Calculated properties

crystal, space group, system, method, remark, result
α-quartz SiO₂, -, "substitutional sulfur impurity at the oxygen site paired with an interstitial hydrogen atom, charge 0, spin 1/2, about C1 symmetry, nucleus: Si with 3 O at 1.60 to 1.61 Å and 1 S at 2.08 Å, 2.91 Å from the atom with the most spin", DFT-HSE06, this charge is never the stable one; the isotropic part lacks core polarization, ²⁹Si principal hyperfine coupling constant (smallest in magnitude) -5.86 MHz; median-magnitude eigenvalue of A(²⁹Si) -6.37 MHz; largest-magnitude principal component of A(²⁹Si) -11.4 MHz
Nb₃Al, No. 223, "free-standing 0.72 nm thick (100) film, 5 atomic layers, both faces Al/Nb-terminated", DFT-r2SCAN, "not checked against measurements; magnetic here, unlike the bulk, perhaps spuriously", energy ΔE above the bulk crystal at T = 0 K with Al metal as the reservoir for atoms in excess of stoichiometry 0.606 eV atom⁻¹; excess energy per unit nominal surface area at 0 K with metallic aluminum as the reference for surplus atoms 1.97 J/m²
quartz-type GeO₂, -, "substitutional aluminum impurity at the germanium site paired with a substitutional aluminum impurity at the germanium site, charge -1, spin 1/2, about C1 symmetry, nucleus: O with 2 Al at 1.83 to 1.84 Å, with the most spin", DFT-HSE06, -, isotropic ¹⁷O HFCC -46.8 MHz; ¹⁷O anisotropic hfi parameter (A∥ − a)/2 -132 MHz; ¹⁷O NQCC -15.4 MHz; asymmetry parameter η 0.34; site spin magnetisation (Voronoi-cell integration) 0.899 electrons; integrated s spin density inside the atomic PAW sphere 0.012 electrons
a-InGaZnO (In:Ga:Zn = 1:2:1), -, "In atom (bonded to 6 O; 2.84 Å from the defect) at interstitial H (charge +1; as a hydroxyl; nearest metals In at 2.6 Å, Zn at 2.7 Å, In at 2.8 Å, Zn at 2.9 Å and In at 3.0 Å)", LAK on r2SCAN geometries, "such values missed their lab check, which had only other elements; a learned potential made the glass", QCC C_Q for In-115 93 MHz
(0001) face of β-Si₃N₄ carrying 6.0 Si–H and 6.0 NH per nm², -, "etch step (*N)2(*NH)SiH + HF(g) + H2O(g) → (*N)(*NH)SiHF + *NH + H2O(g) (HF breaking the Si-N back bond (to *N), with H2O as the proton's relay), 1.50 nm² cell", r2SCAN+rVV10, this method missed its lab check on barriers, "E_a (from the adsorbed state) 0.95 eV; E(TS) − E(separated reactants) -0.10 eV; E_a,rev (from adsorbed products) 0.30 eV"
Ta at the Σ5 (310)[001] symmetric tilt grain boundary in bcc W, -, "substituting for W, 1.26 solute atoms per nm²", LAK + Landauer transport, the same calculation in r2SCAN missed its lab check on pure metals' clean boundaries; may not be converged, "impurity-induced excess boundary resistance (resistance × area) 0.090 fΩ m²; area-specific resistance 1.37 fΩ m²; ⟨R⟩, average electron reflection probability 51.3 %; areal Landauer conductance 0.3730 ×10¹⁵ S/m²"
a-Al₂O₃/a-InGaZn₄O₇ stack, -, added Zn atom (bonded to 4 O at 1.89 to 2.24 Å; 0.2 Å into the amorphous InGaZn4O7 from the interface) at Zn on Al's site (charge -1; 0.2 Å into the amorphous InGaZn4O7 from the interface) in a stack, DFT-HSE06, one small model of the interface, ground-state intrinsic atomic orbital charge q_IAO of Zn 1.52 e
zinc-blende GaAs, F-43m, "Ga on As's site next to S on As's site, charge +1, spin 1, about Cs symmetry, nucleus: Ga with 4 Ga at 2.39 to 2.52 Å, part of the defect and with the most spin", DD-PBE0 on HSE06 geometries, the ground state is unsure; the isotropic part lacks core polarization, "isotropic hyperfine parameter a(⁶⁹Ga) -58.3 MHz; b(⁶⁹Ga) (axial hf term, A∥ = a + 2b) -35.3 MHz"
O vacancy near the interface of SiO₂ on the polar faces of GaN, -, "1.2 Å into the amorphous SiO2 from interface 1, the Ga face, (0001), of GaN against SiO2, total charge +2, reaction: H in the O vacancy + H on a nearby anion → the vacancy + H2", HISS + transition-state theory with a kT/h prefactor, one path at one site in one model; not checked against measurements, log10 of the zero-point-energy-corrected forward reaction frequency in Hz (s⁻¹) at 125 °C 6.0; log10 of the zero-point-energy-corrected forward reaction frequency in Hz (s⁻¹) at 400 °C 9.1; log10(k_rev/s⁻¹) with zero-point energy correction at 125 °C 2.2; log10(k_rev/s⁻¹) with zero-point energy correction at 400 °C 6.8
hydroxylated α-Al₂O₃(0001) slab bearing 15.3 bridging OH per square nanometer of surface, -, "band of the bend of CH bonded to two C and Ru (mixed with the wag of CH2 bonded to two C; the 3rd highest in wavenumber of 7 such; one mode per cell) at the reacting site after the step Ru(chd)(CO)3 → Ru(chd)(CO)2* + CO (chd = 1,3-cyclohexadiene), 1.4 nm² cell", DFT-PBEsol, such values missed their lab check in r2SCAN+rVV10; the product may have lower forms, harmonic vibrational frequency 1131 cm-1
AlN(0001) with 75% F coverage relative to the top-layer Al sites, -, "C atom (bonded to 3 H and In; C-In 2.14 Å) of intact adsorbed InMe3, coverage 1.00 per nm²", HSE06 ΔSCF on r2SCAN+rVV10 geometries, "not checked against measurements; the slab has an unscreened polarization field; partly dissociated, with a bond stretched by over 18%; at best metastable, as a reacted form is lower; a bond of the surface opens", C 1s core-electron binding energy shift (ΔCEBE) from C attached to 3 H and one In in gaseous Me3In 1.51 eV
"HfO₂(001) (monoclinic, fluorinated, bridging F: 7.6 nm⁻²)", -, "O atom (in C6H15O3Si; bonded to C and Si, and to Hf of the surface) of reacted Si(OEt)4 (split into C6H15O3Si (on Hf and O) and C2H5O (on Hf)), coverage 0.95 per nm²", HSE06 ΔSCF on r2SCAN+rVV10 geometries, "its lab check passed, but had no case like this; one of several forms of this termination; the surface is metastable, as it has a lower form; other products may be lower", "O 1s BE (vs. E_vac of the adsorbate-free surface, one-point calibration to experiment) 538.63 eV; XPS chemical shift of O 1s from the substrate component 2.15 eV"
In at the Cu Σ11 (332) symmetric tilt GB with [11̄0] tilt axis (fcc), -, "substituting for Cu 3.6 Å from the boundary plane, one solute atom per 1.20 nm²", DFT-r2SCAN, this method missed its lab check, E_seg vs. substitutional solute in bulk Cu (E_seg < 0: segregation favored) -0.33 eV
NbN, No. 187, "carbon diffusing interstitially, at rest C takes a site of N and pushes that atom out, in the fastest direction, within the (001) plane", PBEsol + harmonic transition-state theory on rescaled r2SCAN geometries and vibrations, "not checked against measurements; most of the impurity would be trapped at vacancies, so a measured diffusivity would be lower", common logarithm of the diffusion constant in m² s⁻¹ at 100 °C -31.5; common logarithm of the diffusion constant in m² s⁻¹ at 400 °C -20.3; common logarithm of the diffusion constant in m² s⁻¹ at 800 °C -15.1; Arrhenius activation energy E_a of diffusion at 400 °C 1.87 eV; log₁₀ of the diffusivity prefactor in m²/s at 400 °C -6.3
bixbyite Sc₂O₃, -, "yttrium–vacancy pair moving on the scandium sublattice, path: the lowest for long-range travel along one line, charge -3", DFT-HSE06, a rival form or path lies close; not checked against measurements, "lowest principal component of the activation elastic dipole tensor, transition state minus the orientation average of the ground state (positive if the crystal expands) -10.0 eV; ΔP_2 (ΔP_1 ≤ ΔP_2 ≤ ΔP_3), principal values of the saddle-point elastic dipole minus the orientation-averaged ground-state dipole, positive = expansive 0.8 eV; maximum eigenvalue of the elastic dipole difference P_saddle − ⟨P_gs⟩, with ⟨ ⟩ the average over orientations (positive = expansive) 11.7 eV"
NbSi2, P6222, "interstitial O, under 1 bar of O2, if no compound forms", PBEsol on rescaled r2SCAN geometries, "not checked against measurements; beyond the dilute limit, so only a formal value", "log₁₀ c_eq (dissolved O atoms per host atom, T = 100 °C) -0.3"